Calculated properties

* (001)-oriented polar orthorhombic Hf0.5Zr0.5O2 (space group Pca2_1) between short-circuited titanium-terminated TiN(111) electrodes, 8 cation planes thick, ordered alloy, rock-salt TiN strained to fit the film, abrupt single-domain model, polarization counted from cubic fluorite, with W in place of all the outermost cations and 1 O added for each outermost cation at its top interface, polarized away from the top interface: r2SCAN+rVV10 (remark: not checked against measurements; the film became distorted at an interface) out-of-plane zero-field polarization of the structure at the film center, relative to cubic fluorite 37.0 μC/cm², electric displacement field at the center of the film 32.2 μC/cm², relative change in out-of-plane lattice spacing from bulk to film center at the same in-plane lattice 0.5 %, average out-of-plane polar cation–anion displacement in the bulk 0.29 Å
* a shorted capacitor of polar (Pca21) ZrO2 (111) between Ru(0001) electrodes, 6 cation planes thick, hcp Ru strained to fit the film, abrupt single-domain model, polarization counted from cubic fluorite, with 1 O added for each outermost cation at its top interface, polarized away from the top interface: r2SCAN+rVV10 (remark: not checked against measurements) out-of-plane zero-field polarization of the structure at the film center, relative to cubic fluorite 23.2 μC/cm², electric displacement field at the center of the film 21.3 μC/cm², relative change in out-of-plane lattice spacing from bulk to film center at the same in-plane lattice 0.2 %, average out-of-plane polar cation–anion displacement in the bulk 0.17 Å